DFT results

RbMgBe3F9 (R3)
functional: r2SCAN
calculated density: 2.47 g/cm³
cohesive energy (E_coh): 5.10 eV per atom